First-principles data

| Compound | System | Functional | Wiberg bond index (WBI) for the Al-As bond to the departing group | Charge of the central Al in Knizia's intrinsic atomic orbital scheme [e] | q_IAO(leaving As) [e] | Wiberg bond index (WBI) for the incipient Al–F bond |
|---|---|---|---|---|---|---|
| the second transition state in the aqueous cleavage of the Al-As bond of AlCl2(H2O)-AsH2 (a cluster model of AlAs) by HF | 3 further explicit waters, etchant at 1 mol/L, direct path with no adduct; at this point: Al-F forms, Al-As breaks and 2 H transfers | ωB97M-V/SMD//B3LYP-D4 | 0.58 | 1.06 | 0.33 | 0.10 |